Calculated properties

We ran r2SCAN on TaGaO4 (C2/m) and found that its static k value is 13.2. When PbNa2P2O7 (P-1) is calculated with r2SCAN, the static k value is 11.0. We ran r2SCAN+U and HSE06 on CrZn2F6 (P21/c) and found that its static k value is 6.3. We ran r2SCAN+U and HSE06 on CrB2O4 (C2/c) and found that its static k value is 8.1.